Calculated properties

AgCuCl2 in P-4m2, tetragonal
functional: PBE+D3(BJ)
harmonic average of the effective mass of holes over crystal directions: 2.721 mₑ

K3LaBr6 in Fm-3m, cubic
functional: DFT-PBEsol
remark: without LO-TO splitting
highest-frequency Γ mode without LO–TO splitting: 185 cm^-1

ordered Sc0.4In0.4Ga0.2N in R3m, rhombohedral
functional: PET-OMat-S+D3(BJ) (machine-learned potential)
compression modulus: 188 GPa

ZrNb5N6 in C2/m, monoclinic
functional: DFT-r2SCAN
density of states within about 0.4 eV of the Fermi energy: 0.438 states/eV per atom

TiS3 in P2_1/m, monoclinic, -0.75% biaxial strain in the (001) plane
functional: PBE+D3(BJ)
elastic strain energy: 1.207 meV atom⁻¹
average in-plane normal stress (+ tensile, − compressive): -1.260 GPa

SrMg2Bi2 in P-3m1, on the lattice of CaMg2Bi2
functional: DFT-HSE06
calculated minimum direct band gap: 1.252 eV

Mg3Zn3S5Se in P3m1, trigonal
functional: DFT-PBEsol
atomic volume: 21.4 Å³/atom

SiO2 in C2/c, +1.6% biaxial strain in the (010) plane, other dimensions held
functional: Tersoff (force field)
elastic strain energy: 3.443 meV atom⁻¹
average in-plane normal stress (+ tensile, − compressive): 2.163 GPa

ordered MoSi0.5Ge1.5 in Pm, monoclinic, at 5 GPa
functional: DFT-PBE
density of states within about 0.4 eV of the Fermi energy: 0.134 states/eV per atom

Ta3VSe10 in Cm, monoclinic, +2% biaxial strain in the (001) plane
functional: DFT-PBEsol
density of states within about 0.4 eV of the Fermi energy: 0.496 states/eV per atom
elastic strain energy: 4.444 meV atom⁻¹
average in-plane normal stress (+ tensile, − compressive): 1.336 GPa

Bi2InGaO6 in P-6m2
functional: DFT-PBE
remark: doubtful: it includes the strain energy of another functional's geometry
ΔE_f: -1.39 eV/atom

RuWCN in Pmn21
functional: PET-MAD-S 1.6 (machine-learned potential)
ΔE_f: 0.06 eV/atom

InCu3O2 in R-3m, rhombohedral
functional: DFT-PBE
atomic volume: 16.6 Å³/atom

cubic LaAlO3 in Pm-3m, cubic, +0.8% biaxial strain in the (001) plane
functional: CHGNet 0.3.0 (machine-learned potential)
remark: without LO-TO splitting
highest-frequency Γ mode without LO–TO splitting: 645 cm^-1

ZrSi3O8 in C2, monoclinic
functional: HSE06@PBE
calculated band gap E_g: 6.97 eV

Hf3Nb2WN6 in Cmmm
functional: PET-OMat-S (machine-learned potential)
ΔE_f: -1.19 eV/atom